First-principles data

Compound & Symmetry & System & Functional & Remark & Result \\
\hline
SrSc$_{4}$Zn$_{5}$ & #123 & (110)-oriented surface, film thickness 9.6 Å & r2SCAN+SOC & - & average DOS within approximately ±0.2 eV of the Fermi level 0.931 states/eV per atom \\
IrAu$_{8}$ & #139 & - & BEEF-vdW & - & average DOS within approximately ±0.2 eV of the Fermi level 0.514 states/eV per atom \\
CaCo$_{2}$Si$_{2}$ & #139 & (100)-oriented surface, film thickness 5.8 Å & PBEsol & - & average DOS within approximately ±0.2 eV of the Fermi level 0.814 states/eV per atom \\
Mn$_{3}$Ga$_{4}$ & #166 & (10-11)-oriented surface, film thickness 3.5 Å & r²SCAN & doubtful & average DOS within approximately ±0.2 eV of the Fermi level 0.345 states/eV per atom; spin polarisation in the vicinity of the Fermi level 15.24 % \\
Y2CuGa & P4/mmm & (110) surface, 12.1 Å film & mBEEF & - & average DOS within approximately ±0.2 eV of the Fermi level 0.728 states/eV per atom \\
TiIrAl$_{2}$ & #119 & (100)-oriented surface, film thickness 11.7 Å & r²SCAN & - & average DOS within approximately ±0.2 eV of the Fermi level 0.479 states/eV per atom \\
Ti$_{3}$WAl$_{2}$C$_{2}$ & #156 & (11-20)-oriented surface, film thickness 6.0 Å & r²SCAN & - & average DOS within approximately ±0.2 eV of the Fermi level 0.561 states/eV per atom \\
HfTi$_{2}$C & #65 & (100)-oriented surface, film thickness 6.9 Å & PBEsol & - & average DOS within approximately ±0.2 eV of the Fermi level 1.112 states/eV per atom \\
Au$_{3}$InSbBi & #11 & (010)-oriented surface, film thickness 6.1 Å & GAM & doubtful & average DOS within approximately ±0.2 eV of the Fermi level 0.372 states/eV per atom \\
ordered Ag$_{3}$In$_{0.5}$Al$_{0.5}$ & #148 & (11-20)-oriented surface, film thickness 7.6 Å & HSE06 & - & average DOS within approximately ±0.2 eV of the Fermi level 0.289 states/eV per atom \\
TiRh$_{2}$ & - & (010)-oriented film, ca. 8 Å thick, outermost rhodium exchanged for iridium & HSE06 & - & average DOS within approximately ±0.2 eV of the Fermi level 0.553 states/eV per atom \\
Ta$_{4}$Mo & #166 & (0001)-oriented surface, film thickness 4.7 Å & r²SCAN & - & average DOS within approximately ±0.2 eV of the Fermi level 1.046 states/eV per atom \\
SrCaPtAu & - & (110)-oriented film, ca. 8 Å thick, outermost gold exchanged for silver & LDA & - & average DOS within approximately ±0.2 eV of the Fermi level 0.414 states/eV per atom \\
In$_{2}$SbTe & #123 & - & r2SCAN+D4 & - & average DOS within approximately ±0.2 eV of the Fermi level 0.304 states/eV per atom; mean Fermi speed 10.62 10⁵ m/s \\
ScHfNi & - & (001)-oriented film, film thickness ~8 Å, plane indexed on the ordered lattice, Lu replacing the outermost Sc atoms & r²SCAN & doubtful: the average over energy may be far from the value at the Fermi level itself, and can even change the other way & average DOS within approximately ±0.2 eV of the Fermi level 1.024 states/eV per atom \\
TiMn$_{2}$Ga$_{5}$ & #139 & (100)-oriented surface, film thickness 3.8 Å & vdW-DF-C09 & - & average DOS within approximately ±0.2 eV of the Fermi level 1.143 states/eV per atom; spin polarisation in the vicinity of the Fermi level -28.41 %; largest on-site spin moment 3.242 μB \\